- amorphous ternary oxide containing indium and zinc in a mole ratio of 1 to 1, O atom (neighbours Zn at 1.92 Å (which has 4 O), Zn at 1.92 Å (4 O), In at 2.24 Å (5 O), In at 2.44 Å (6 O)), defect-free, quenched sample 2, 1 eV broadening, energy scale calibrated to ZnO's measured peak: LAK with a full core hole on r2SCAN geometries (remark: such values missed their lab check; a learned potential made the glass) O K-edge XANES onset energy at σ = 0.25 Mb 531.64 eV, centroid energy of the O K-edge absorption spectrum between 528 and 548 eV 538.33 eV, photon energy of the 1st of 3 absorption maxima at the oxygen K edge 533.6 eV, O K-edge XAS peak position (peak 2 of 3) 535.5 eV, hν at O K-edge XAS peak 3 of 3 545.1 eV
- low-density amorphous InGaZnO₄ (5.24 g/cm³), O atom (neighbours Ga at 1.87 Å (which has 4 O), Ga at 1.91 Å (5 O), In at 2.14 Å (4 O); 3.65 Å from the defect) at an O vacancy (charge 0; the missing O was bonded to 2 In and 2 Zn; nearest metals In at 2.1 Å, In at 2.1 Å, Zn at 2.5 Å, Zn at 2.6 Å and Ga at 3.7 Å), 1 eV broadening, energy scale calibrated to ZnO's measured peak: r2SCAN with a full core hole (remark: such values missed their lab check; a learned potential made the glass; includes a lasting rearrangement of the glass) O K-edge XANES onset energy at σ = 0.25 Mb 532.17 eV, centroid energy of the O K-edge absorption spectrum between 528 and 548 eV 538.79 eV, photon energy of the 1st of 2 absorption maxima at the oxygen K edge 535.3 eV, O K-edge XAS peak position (peak 2 of 2) 537.1 eV
- amorphous multicomponent oxide with In, Ga and Zn cations in a mole ratio of 1:3:2, O atom (neighbours Zn at 1.94 Å (which has 4 O), In at 2.05 Å (6 O), Zn at 2.07 Å (6 O), Zn at 2.14 Å (5 O)), defect-free, quenched sample 2, 1 eV broadening, energy scale calibrated to ZnO's measured peak: r2SCAN with half a core hole (remark: such values missed their lab check; a learned potential made the glass) O K-edge XANES onset energy at σ = 0.25 Mb 531.78 eV, centroid energy of the O K-edge absorption spectrum between 528 and 548 eV 538.74 eV, photon energy of the 1st of 3 absorption maxima at the oxygen K edge 535.2 eV, O K-edge XAS peak position (peak 2 of 3) 539.6 eV, hν at O K-edge XAS peak 3 of 3 545.7 eV
- amorphous multicomponent oxide with In, Ga and Zn cations in a mole ratio of 1:1:2, O atom (neighbours Zn at 1.92 Å (which has 4 O), Zn at 1.97 Å (6 O), In at 2.12 Å (5 O), Ga at 2.17 Å (6 O); 2.95 Å from the defect) at an O vacancy (charge 0; the missing O was bonded to 1 In, 1 Ga and 2 Zn; nearest metals Zn at 1.8 Å, Ga at 2.1 Å, In at 2.5 Å, Zn at 2.6 Å and Zn at 2.9 Å), 1 eV broadening, energy scale calibrated to ZnO's measured peak: LAK with a full core hole on r2SCAN geometries (remark: such values missed their lab check; a learned potential made the glass) O K-edge XANES onset energy at σ = 0.25 Mb 531.36 eV, centroid energy of the O K-edge absorption spectrum between 528 and 548 eV 538.67 eV, photon energy of the 1st of 3 absorption maxima at the oxygen K edge 535.2 eV, O K-edge XAS peak position (peak 2 of 3) 538.6 eV, hν at O K-edge XAS peak 3 of 3 546.6 eV
- amorphous multicomponent oxide with In, Ga and Zn cations in a mole ratio of 1:2:1, O atom (of a hydroxyl; neighbours In at 2.12 Å (which has 6 O), In at 2.31 Å (6 O); H at 0.967 Å; 0.97 Å from the defect) at interstitial H (charge +1; as a hydroxyl; nearest metals In at 2.7 Å, Ga at 2.9 Å, In at 2.9 Å, Ga at 3.2 Å and Ga at 3.3 Å), 1 eV broadening, energy scale calibrated to ZnO's measured peak: LAK with a full core hole on r2SCAN geometries (remark: such values missed their lab check; a learned potential made the glass; includes a lasting rearrangement of the glass) O K-edge XANES onset energy at σ = 0.25 Mb 533.10 eV, centroid energy of the O K-edge absorption spectrum between 528 and 548 eV 538.95 eV, photon energy of the 1st of 2 absorption maxima at the oxygen K edge 534.7 eV, O K-edge XAS peak position (peak 2 of 2) 541.5 eV
- amorphous multicomponent oxide with In, Ga and Zn cations in a mole ratio of 5:1:6, O atom (of a hydroxyl; neighbours In at 2.10 Å (which has 4 O), In at 2.26 Å (6 O); H at 0.979 Å; 0.98 Å from the defect) at interstitial H (charge +1; as a hydroxyl; nearest metals Zn at 2.5 Å, Zn at 2.6 Å, In at 2.6 Å, In at 2.6 Å and In at 2.8 Å), 1 eV broadening, energy scale calibrated to ZnO's measured peak: r2SCAN with a full core hole (remark: such values missed their lab check; a learned potential made the glass) O K-edge XANES onset energy at σ = 0.25 Mb 532.83 eV, centroid energy of the O K-edge absorption spectrum between 528 and 548 eV 539.06 eV, photon energy of the 1st of 2 absorption maxima at the oxygen K edge 537.3 eV, O K-edge XAS peak position (peak 2 of 2) 543.0 eV
- amorphous multicomponent oxide with In, Ga and Zn cations in a mole ratio of 2:1:2, mean spectrum of 8 random O atoms, defect-free, quenched sample 1, 1 eV broadening, energy scale calibrated to ZnO's measured peak: r2SCAN with a full core hole (remark: such values missed their lab check; a learned potential made the glass) O K-edge XANES onset energy at σ = 0.25 Mb 531.84 eV, centroid energy of the O K-edge absorption spectrum between 528 and 548 eV 538.52 eV, photon energy of the 1st of 2 absorption maxima at the oxygen K edge 534.5 eV, O K-edge XAS peak position (peak 2 of 2) 537.8 eV
- amorphous multicomponent oxide with In, Ga and Zn cations in a mole ratio of 10:1:1, O atom (of a hydroxyl; neighbours In at 2.08 Å (which has 5 O), In at 2.13 Å (6 O); H at 0.970 Å; 0.97 Å from the defect) at interstitial H (charge +1; as a hydroxyl; nearest metals In at 2.5 Å, In at 2.7 Å, Ga at 2.7 Å, In at 2.8 Å and In at 2.9 Å), 1 eV broadening, energy scale calibrated to ZnO's measured peak: LAK with a full core hole on r2SCAN geometries (remark: such values missed their lab check; a learned potential made the glass; includes a lasting rearrangement of the glass) O K-edge XANES onset energy at σ = 0.25 Mb 533.60 eV, centroid energy of the O K-edge absorption spectrum between 528 and 548 eV 539.65 eV, photon energy of the 1st of 4 absorption maxima at the oxygen K edge 536.2 eV, O K-edge XAS peak position (peak 2 of 4) 538.1 eV, hν at O K-edge XAS peak 3 of 4 539.5 eV, oxygen K-edge absorption peak energy (4th of 4 peaks) 547.0 eV
- amorphous In-Zn oxide (In:Zn = 1:3), O atom (neighbours Zn at 2.04 Å (which has 4 O), In at 2.15 Å (5 O), In at 2.18 Å (5 O), In at 2.26 Å (6 O)), defect-free, quenched sample 4, 1 eV broadening, energy scale calibrated to ZnO's measured peak: LAK with a full core hole on r2SCAN geometries (remark: such values missed their lab check; a learned potential made the glass) O K-edge XANES onset energy at σ = 0.25 Mb 532.00 eV, centroid energy of the O K-edge absorption spectrum between 528 and 548 eV 538.10 eV, photon energy of the 1st of 3 absorption maxima at the oxygen K edge 533.6 eV, O K-edge XAS peak position (peak 2 of 3) 537.3 eV, hν at O K-edge XAS peak 3 of 3 546.0 eV
- a-Ga₂O₃, O atom (neighbours Ga at 1.80 Å (which has 4 O), Ga at 1.82 Å (4 O), Ga at 2.34 Å (4 O); 3.01 Å from the defect) at an O vacancy (charge 0; the missing O was bonded to 3 Ga; nearest metals Ga at 1.1 Å, Ga at 1.7 Å, Ga at 2.6 Å, Ga at 3.1 Å and Ga at 3.5 Å), 1 eV broadening, energy scale calibrated to ZnO's measured peak: r2SCAN with a full core hole (remark: such values missed their lab check; a learned potential made the glass) O K-edge XANES onset energy at σ = 0.25 Mb 531.98 eV, centroid energy of the O K-edge absorption spectrum between 528 and 548 eV 538.57 eV, photon energy of the 1st of 3 absorption maxima at the oxygen K edge 535.3 eV, O K-edge XAS peak position (peak 2 of 3) 539.3 eV, hν at O K-edge XAS peak 3 of 3 545.2 eV
- amorphous ternary oxide containing indium and gallium in a mole ratio of 3 to 1, mean spectrum of 8 random O atoms, defect-free, quenched sample 1, 1 eV broadening, energy scale calibrated to ZnO's measured peak: r2SCAN with a full core hole (remark: such values missed their lab check; a learned potential made the glass) O K-edge XANES onset energy at σ = 0.25 Mb 531.95 eV, centroid energy of the O K-edge absorption spectrum between 528 and 548 eV 538.41 eV, photon energy of the 1st of 2 absorption maxima at the oxygen K edge 533.8 eV, O K-edge XAS peak position (peak 2 of 2) 538.2 eV
- amorphous multicomponent oxide with In, Ga and Zn cations in a mole ratio of 1:3:6, O atom (neighbours Ga at 1.88 Å (which has 4 O), Zn at 1.93 Å (4 O), Zn at 1.96 Å (4 O)), defect-free, quenched sample 3, 1 eV broadening, energy scale calibrated to ZnO's measured peak: LAK with a full core hole on r2SCAN geometries (remark: such values missed their lab check; a learned potential made the glass) O K-edge XANES onset energy at σ = 0.25 Mb 532.32 eV, centroid energy of the O K-edge absorption spectrum between 528 and 548 eV 538.23 eV, energy position E_max of the only O K-edge XAS maximum 535.2 eV